At the DFT-r2SCAN level, an O-vacancy-bound H (one per vacancy) in a-In2O3 with 150 atoms per cell (Fermi level at the conduction band minimum, against ½O2 and ½H2) (remark: a learned potential made the glass; not checked against measurements; some of its traps are shallow in r2SCAN, and may ionise in a larger cell) shows a standard deviation over sites of the formation energy (charge -1) of 0.88 eV.
According to HSE06 (relaxed in HSE06), O at an interstitial site in low-density amorphous InGaZnO4, ρ = 4.75 g cm⁻³ (Fermi level at the conduction band minimum, against ½O2) (remark: a learned potential made the glass; not checked against measurements, and a related check on crystals missed) has a standard deviation over sites of the formation energy (charge -1) of 0.27 eV and a standard deviation over sites of the formation energy (charge -2) of 0.36 eV.